AuCdAlTe3 (Cm)
functional: DFT-HSE06
E_f: -0.45 eV atom⁻¹

URh5Al2 (I4/mmm)
functional: DFT-HSE06
remark: doubtful: it includes the strain energy of another functional's geometry
E_f: -1.06 eV atom⁻¹